Calculated properties

Crystal	Space group	Functional	Sc 3d PDOS per atom integrated over occupied states	Barycentre of the filled part of the Sc 3d band referenced to the Fermi energy [eV]	Fe 3d PDOS per atom integrated over occupied states	Barycentre of the filled part of the Fe 3d band referenced to the Fermi energy [eV]	B 2p PDOS per atom integrated over occupied states	Barycentre of the filled part of the B 2p band referenced to the Fermi energy [eV]
monoclinic Fe2Sc2B2C	#12	DFT (r2SCAN)	1.8	-2.65	6.8	-2.43	2.6	-3.02